tetragonal hafnium oxide (HfO₂) (space group #137), point defect Niᵢ, in the growth that favours it most, with chemical potentials relative to the elements of 0 eV for Ni; r²SCAN with HSE06 band edges (remark: a lower state may be missing; not checked against measurements); formation energy with Fermi level at valence band top (charge +4) -7.30 eV; formation energy with Fermi level at valence band top (charge +3) -5.51 eV; formation energy with Fermi level at valence band top (charge +2) -3.66 eV; formation energy with Fermi level at valence band top (charge +1) -0.06 eV; formation energy with Fermi level at valence band top (charge 0) 4.61 eV; formation energy with Fermi level at valence band top (charge -1) 9.85 eV
Ca-Ta co-doped wurtzite AlN with 25% Ca and 12.5% Ta on the cation sites, stress-free, one quasi-random Al30Ca12Ta6N48 cell, single domain; HSE06 (remark: the same calculation in r2SCAN+rVV10 missed its lab check); piezoelectric constant d33 27.0 pm/V; piezoelectric constant d31 -8.6 pm/V; piezoelectric constant d15 -4.3 pm/V; piezoelectric constant d33,f of a clamped film (along c) 14.10 pm/V
SiCl4 adsorbed on Si0.5Ge0.5(100)-(2×1), with one H on each dimer atom, coverage 0.82 per nm², intact; ωB97M-V//r²SCAN+rVV10 (remark: not checked against measurements; one random arrangement of the alloy); adsorption energy (negative if bound) -0.43 eV
single Cu adatom on a pseudomorphic Cu overlayer one atomic layer thick on Mo(110); transition-state theory on PBEsol with r²SCAN+rVV10's prefactor (remark: not checked against measurements; it's partly embedded in the top layer; the added element's arrangement is assumed; the prefactor is assumed, and may be tenfold off; only a scale, as the barrier is under 3 kT); rate per path of exchange with a surface atom (400 °C) 4.3e+11 s⁻¹
Ru(0001) slab with an ordered (2×2) overlayer of O adatoms in threefold hcp positions (¼ monolayer), C atom (in C4F5; bonded to 2 F and C, and to Ru of the surface) of reacted hexafluorobutadiene (split into F (on Ru) and C4F5 (on O and Ru)), coverage 0.99 per nm²; PBEsol ΔSCF on r²SCAN+rVV10 geometries (remark: not checked against measurements; other products may be lower); core-level C 1s binding-energy shift (relative to C bonded to 2 F and C in gaseous C4F6, after adding the adsorbate-free surface's work function) -3.45 eV
reaction CNH* → NH* + C* on Si-terminated hexagonal MoSi2(10-11); rev-vdW-DF2 (remark: this method missed its lab check); activation barrier from the adsorbed reactant 1.43 eV
amorphous In-Ga oxide (In:Ga = 1:1), In atom (neighbours O at 2.05, 2.15, 2.17, 2.21 and 2.21 Å; nearest metal Ga at 2.96 Å; 4.2 Å from the defect) at an O vacancy (charge +1; the missing O was bonded to 2 In and 1 Ga; nearest metals In at 2.0 Å, In at 3.0 Å, Ga at 3.1 Å, Ga at 3.2 Å and Ga at 3.3 Å); LAK on r²SCAN geometries (remark: a learned potential made the glass; this form is never the stable one in HSE06); net s spin on the atom (in its PAW sphere) 0.002 electrons; net p spin on the atom (in its PAW sphere) 0.001 electrons; net d spin on the atom (in its PAW sphere) 0.000 electrons
the reaction SiF2* → SiF* + F* on Co/Si-terminated CoSi(100); RPBE//rev-vdW-DF2 (remark: not checked against measurements); reaction energy (each species adsorbed separately) 0.63 eV
InGaZnO₄ with an amorphous structure, O atom (bonded to 1 In, 1 Ga and 1 Zn at 1.86 to 2.13 Å), defect-free, quenched sample 8; r²SCAN (remark: such values missed their lab check; a learned potential made the glass); quadrupole coupling C_Q of ¹⁷O -4.22 MHz; field-gradient asymmetry η 0.62
methylated amorphous SiO2 (a model of SiOCH), with 2.8 Si-CH3 and 1.4 OH per nm², carrying the product of O-H* + MoOF4 → O-MoOF3* + HF, reaction MoOF3* + H2 → MoHOF2* + HF, 1.45 nm² cell, gas at 10 Pa; transition-state theory on r²SCAN+rVV10 (remark: not checked against measurements; one patch of a glass that a learned potential made; the reference surface relaxed to a lower form; the slab may have a lower form); Arrhenius activation energy of the reaction from the adsorbed state (250 °C) 1.49 eV; log10 of the prefactor of the reaction from the adsorbed state in s⁻¹ (250 °C) 11.3; log10 of the rate constant of the reaction from the adsorbed state in s⁻¹ (250 °C) -3.1; log10 of the reverse rate constant in s⁻¹ (250 °C) 6.0; Arrhenius activation energy of desorption of the gaseous product (250 °C) 0.59 eV; log10 of the prefactor of desorption of the gaseous product in s⁻¹ (250 °C) 15.7
interstitial Ba in a-SiN:H with 20 at.% H, charge +2, Fermi level at mid-gap, mean over cells' lowest sites; HSE06 on r²SCAN geometries (remark: not checked against measurements; the glass is a bond-switching model; the guest binds to a flaw of the glass in some cells); solution energy (against a free Ba atom) -3.45 eV
fourth transition state in the aqueous cleavage of the Si-O bond of SiF3-OSi(OH)3 (a cluster model of SiO2) by water (helped by HF), 3 further explicit waters, etchant at 1 mol/L, associative path; at this point: Si-O breaks; ωB97M-V/SMD//B3LYP-D4; Si-O Wiberg bond order (bond to the leaving group) 0.24; intrinsic atomic orbital charge on the central Si 2.06 e; intrinsic atomic orbital charge on the leaving O -0.87 e
a free-standing (001) film of 12 cation layers cut from polar orthorhombic (Pca21) ZrO2, polar axis c, with 1 × (OH⁻ added on the positive face and H⁺ added on the negative face) per 27 Å² cell; one-shot HSE06 on r²SCAN+rVV10 orbitals and geometries (remark: not checked against measurements); surface energy (mean of both faces, relative to the crystal and free H2O at 0 K) 1.2 J/m²; energy relative to the bulk monoclinic (P21/c) phase and free H2O at 0 K 227.8 meV per cation; energy of the crystal that it was cut from relative to the bulk monoclinic (P21/c) phase 62.4 meV per cation
pristine (101) facet of anatase TiO₂, reaction Ti* + HfCl4(g) → [1 Hf in Ti's place]* + TiCl4(g) at a top Ti atom (originally bonded to 5 O), 1.55 nm² cell; RPBE//r²SCAN+rVV10 (remark: not checked against measurements); reaction energy of the conversion 0.30 eV
layered hexagonal (held flat) AlN with Be on 8.33% of the cation sites and O on 8.33% of the anion sites, stress-free, one quasi-random Al44Be4N44O4 cell; HSE06 on r²SCAN+rVV10 geometries (remark: this method missed its lab check); calculated band gap (counting any defect levels) 4.8 eV
gaseous O2CH⁻, singlet, anion of: the neutral radical of the formato ligand; ωB97X-D3(BJ); zero-point energy 0.552 eV